Pt2NiSi3 (R3m), -2% biaxial strain in the (11-20) plane by PET-MAD-S 1.6 (machine-learned potential) → cell volume per atom 15.2 Å³/atom
Ge₂O₆Sn (P-31m) by rigid-ion Morse (force field) → softest optical mode frequency at q = 0 (negative if unstable) 188.2 cm-1
Mg₈SSe₇ (P3m1), -4.5% isotropic strain within the (0001) plane by revPBE0 → calculated direct gap Eg,dir 4.399 eV
Ru6Al (R-3) by PBEsol → ΔHf 0.24 eV per atom
PdS (P6₃/mmc) by LDA → ΔHf -0.34 eV per atom [expt.: PdS (P42/m): formation enthalpy = -75 kJ/mol]
NiRu₇ (Fm-3m) by SCAN+rVV10 → calculated bandgap energy 0.00 eV
N₅Y₄Zr (I4/m) by PET-MAD-S 1.6 (machine-learned potential) → GH 131.2 GPa, VRH-averaged elastic modulus E 309.8 GPa, C11 338.8 GPa, C12 73.79 GPa, C13 72.20 GPa, C33 339.5 GPa
C₂TaV₂ (R-3m), +0.8% isotropic strain within the (11-20) plane by PET-MAD-S 1.6 (machine-learned potential) → cell volume per atom 11.1 Å³/atom